Crystal	Symmetry	Method	Threshold energy for direct absorption of 1 per micrometer [eV]	Calculated absorption onset energy minus bandgap [eV]	Threshold energy for direct absorption of 10 per micrometer [eV]	Direct absorption coefficient at 589 nm [per μm]	Limiting efficiency of a 0.5-micrometre-thick solar cell based on the direct absorption spectrum [%]
C4H8CdO6	P21/c	r²SCAN+rVV10 shifted to the HSE06 gap	6.67	0.41	7.46	0.00	0.0
C$_{26}$H$_{34}$Cl$_4$NOPPd	P1	r²SCAN+rVV10 shifted to the HSE06 gap	3.67	0.02	3.97	0.00	0.4
CsAlP2SeS6	C2	r²SCAN+rVV10 shifted to the HSE06 gap	3.63	0.09	3.82	0.00	0.8
C8H14O10	P21/c	r²SCAN+rVV10 shifted to the HSE06 gap	6.72	0.04	7.63	0.00	0.0